Computed values

Within PBEsol at r2SCAN's lattice, a complex of germanium at a substitutional site and a silicon interstitial in diamond cubic Si (q = 0, point group Cs) is found to have a d(Si–Si) (shortest at the defect, 64-site supercell, one k-point) of 2.319 Å.
A surface Si atom (bonded to Si and 2 Ge, and to Zr of the adsorbate; 0.1 Å above the adsorbate-free surface's top heavy atom) beside the adsorbed product of the step Si-H* + Zr(NMe2)4 → Si-Zr(NMe2)3* + HNMe2 on H:Si0.5Ge0.5(100)-(2×1) with both atoms of every dimer singly H-terminated (adsorption density 0.82 nm⁻²) was studied in r2SCAN+rVV10 (remark: one random arrangement of the alloy; the product may have lower forms), where its r(Si-Si) equals 2.38 Å, its shortest Si–Ge bond length equals 2.43 Å, its max. Si-Ge bond distance equals 2.48 Å and its Si–Zr bond length to the adsorbate equals 2.82 Å.